DFT results

According to HSE06, V(Cu)⁰ (site 1 of 7) in Cu14 Sn1 Zn1 in Amm2 (48-atom supercell) has a density of states within about 0.4 eV of the Fermi level of 0.237 states/eV per atom.
According to mBEEF, Cu(Ga)⁰ (5-fold site) in Cu1 Ga3 Pd4 Y2 in P-4m2 (40-atom supercell) has a density of states within about 0.4 eV of the Fermi level of 0.474 states/eV per atom.
According to HSE06, Ag substituting for Mg in BaSrMgIn in F-43m (1 in 8) has a density of states within about 0.4 eV of the Fermi level of 0.691 states/eV per atom.
According to AM05, Lu(Yb) (3-fold site) in Cd1 Cu2 Yb5 in Fmmm (substituted fraction x = 1/20) has a density of states within about 0.4 eV of the Fermi level of 0.617 states/eV per atom.